Calculated properties

compound, symmetry, theory, result
Ti2Nb2Rh, I4/mmm, r2SCAN meta-GGA, bulk modulus K 170 GPa
La-Pd-In-Ga compound LaPd4In2Ga, "R-3m, #166", r2SCAN meta-GGA, imaginary part of the interband dielectric function at 0.5 eV 73; imaginary part of the interband dielectric function at 0.75 eV 42; imaginary part of the interband dielectric function at 1 eV 38; imaginary part of the interband dielectric function at 1.25 eV 20; imaginary part of the interband dielectric function at 1.5 eV 15; imaginary part of the interband dielectric function at 2 eV 7.2
Cr2VMoO6, R3, r2SCAN+U, calculated direct gap E_g^dir 1.40 eV
KCr(PO4)F, "Pna21, #33", r2SCAN+U, energy above the convex hull 0.0 meV atom⁻¹; crystal density 3.20 g/cm³
magnesium scandium sulfide (Mg6ScS8), "Fm-3m, #225", r2SCAN meta-GGA, main component V_zz of the EFG tensor at Mg 0.08 ×10²¹ V/m²; asymmetry parameter of the electric field gradient at Mg 0.76; magnitude of the Mg quadrupole coupling constant 0.366 MHz; highest Mg NQR frequency 0.101 MHz; main component V_zz of the EFG tensor at Sc 0.00 ×10²¹ V/m²
Sc-Pd-Ag compound ScPd5Ag2, "I4/mmm, #139", r2SCAN meta-GGA, real part of the dielectric function at 633 nm -1.4; Im(ε) at 633 nm 24
KSrUCl6, P-31c, r2SCAN+U, in-plane (ab) electron effective mass 18 m_e; electron m* (∥ c) 30 m_e
KAl(SeO4)2, "P-3, #147", r2SCAN meta-GGA, bandgap pressure coefficient α_P 8.2 meV/GPa; calculated derivative of the band gap with respect to ln V -0.19 eV; calculated slope of the minimum direct gap vs. ln(V/V_0) -1.37 eV; bulk modulus 22.6 GPa
Mg4Rh7Ge6, Im-3m, r2SCAN meta-GGA, modulus of elasticity in shear 59.4 GPa; Young's modulus (Y) 157 GPa; Poisson's coefficient ν 0.32; crystal density 7.91 g/cm³; bulk modulus 146 GPa; universal elastic anisotropy index 0.02
C6H6BiCl4N3, P-1, r2SCAN+rVV10, effective mass of electrons in the [1−10] direction 5.2 m_e; effective mass m_n* for electrons 7° away from [110] 5.6 m_e
barium copper tin sulfide (BaCu2SnS4), "C2, #5", r2SCAN meta-GGA, mean Bader atomic volume of barium 27.2 Å3; mean Bader atomic volume of copper 16.8 Å3; mean Bader atomic volume of tin 17.8 Å3; mean Bader atomic volume of sulfur 28.6 Å3
C6H15ClN2S, "P-1, #2", r2SCAN+rVV10, electron effective mass m_n* (density of states) 6.8 m_e; effective density of states at the conduction band edge at room temperature 4.4e+20 cm^-3; E_CB2 − E_CB1 0.04 eV; effective mass of holes 34 m_e; hole density-of-states effective mass 23 m_e; effective density of states at the valence band edge at room temperature 2.7e+21 cm^-3